DFT results

1. γ-silver sulfide iodide: r²SCAN in-plane (ab) electron effective mass 0.20 m₀, electron effective mass along c 0.21 m₀
2. Cs2MgSe2 in Ibam: r²SCAN+rVV10 electron effective mass along c 0.27 m₀, conduction-band effective mass along a 0.28 m₀, me* along b 0.30 m₀
3. Na6TiCl8 in R-3m: r²SCAN+U in-plane (ab) electron effective mass 11 m₀, electron effective mass along c 29 m₀
4. Bi4Te2O9Br2 in P4mm: r²SCAN+rVV10 in-plane (ab) electron effective mass 0.30 m₀, electron effective mass along c 0.37 m₀
5. CuTaO3 in Pnma: r²SCAN conduction-band effective mass along a 0.54 m₀, me* along b 0.64 m₀, electron effective mass along c 0.86 m₀
6. Bi2Fe4O9 in Pbam: r²SCAN+U me* along b 35 m₀
7. platinum(II) nitrate (Pt(NO3)2) in P2_1/c: r²SCAN+rVV10 CB effective mass me* at 25° from the a* direction 1.4 m₀, me* along b 2.8 m₀, effective electron mass m*e (∥ [10−1]) 3.1 m₀
8. TlAgMgF6 in P4_2nm: r²SCAN in-plane (ab) electron effective mass 0.60 m₀, electron effective mass along c 0.59 m₀
9. Zr2IBr5 in Amm2: r²SCAN+rVV10 electron effective mass along c 0.92 m₀, me* along b 1.7 m₀, conduction-band effective mass along a 4.9 m₀
10. K3ICl2 in P-3m1: r²SCAN+rVV10 in-plane (ab) electron effective mass 0.45 m₀, electron effective mass along c 0.39 m₀
11. RbNaNiAs2 in Cmcm: r²SCAN conduction-band effective mass along a 0.14 m₀, electron effective mass along c 0.80 m₀, me* along b 15 m₀
12. K2TlInSe4 in I-4: r²SCAN+rVV10 in-plane (ab) electron effective mass 0.35 m₀, electron effective mass along c 0.34 m₀
13. TlTcHBr6 in P1: r²SCAN+rVV10 me* along b 2.9 m₀, electron effective mass along an axis tilted 4 degrees from [1−11] 21 m₀
14. CsNiScF6 in Imma: r²SCAN+U me* along b 15 m₀, electron effective mass along c 26 m₀
15. C14H12N2O3 in Cc: r²SCAN+rVV10 me* (⊥ ab) 1.0 m₀, conduction-band effective mass along a 16 m₀
16. YNi2SbO6 in R3: r²SCAN+U in-plane (ab) electron effective mass 0.43 m₀, electron effective mass along c 0.47 m₀
17. KPa2O5F in P4/mmm: r²SCAN in-plane (ab) electron effective mass 9.9 m₀, electron effective mass along c 14 m₀
18. SrCaCuF6 in P-31c: r²SCAN electron effective mass along c 39 m₀
19. Rb3OsO4(OH)2 in P21/m: r²SCAN conduction-band effective mass along a 22 m₀, me* along b 24 m₀
20. K4Ni(N3)6·2H2O in P-1: r²SCAN electron effective mass m* along a direction tilted 13° from the reciprocal axis b* 24 m₀
21. Ba9Ta2(N3)N9 in P-1: r²SCAN CB effective mass me* at 17° from the a* direction 3.1 m₀, electron effective mass along an axis tilted 19 degrees from [1−11] 6.9 m₀, electron effective mass at 16° from the b axis 9.6 m₀
22. CrP2O7 in P-1: r²SCAN+U me* along b 1.5 m₀
23. EuBr2 in P4/n: r²SCAN+rVV10 in-plane (ab) electron effective mass 0.86 m₀, electron effective mass along c 0.77 m₀
24. Ba3CrO5 in I4/mcm: r²SCAN+U in-plane (ab) electron effective mass 1.8 m₀, electron effective mass along c 0.82 m₀